Computed values

With r2SCAN+rVV10, we obtain for a perovskite cell of 8 CaTiO3 units with co-substitution of 1 Ca by Sr and 1 Ti by Zr (one quasi-random cell, stress-free, space group P1, pseudocubic axes a ≤ b ≤ c) (remark: not checked against measurements) a lattice constant a of 3.841 Å, a lattice constant b of 3.850 Å, a lattice constant c of 3.856 Å and a volume per formula unit of 57.02 Å³.
Calculations on Lu-doped layered hexagonal GaN (33.3% of cation sites, layers held flat) (clamped to the wurtzite phase's (0001) plane at +1% biaxial strain, one quasi-random Ga32Lu16N48 cell) with DFT-LDA (remark: not checked against measurements) yield a lattice constant a of 3.360 Å and a lattice constant c of 4.846 Å.